{"formula": "LaPtSb", "sg": "P63/mmc", "xc": "r²SCAN+rVV10", "modulus of elasticity in shear [GPa]": 34.2, "tensile modulus [GPa]": 92.1, "transverse contraction ratio": 0.34, "ρ_calc [g/cm3]": 10, "bulk modulus −V(∂P/∂V) [GPa]": 92.7, "AU": 0.48}
{"formula": "FrRbAu4P2", "sg": "I-4m2", "xc": "r²SCAN+rVV10 shifted to the HSE06 gap", "refractive index perpendicular to the c axis at 589 nm": 3.46, "refractive index at 589 nm for light polarized along c": 4.91}
{"formula": "CoIr3", "sg": "P-6m2", "xc": "DFT-r2SCAN", "mean atoms-in-molecules (AIM) charge on Co [e]": 0.44, "mean atoms-in-molecules (AIM) charge on Ir [e]": -0.15}
{"formula": "Ra2MnNbO6", "sg": "I4/mmm", "xc": "r²SCAN+U", "energy separation to the next valence band of the same spin [eV]": 0.48}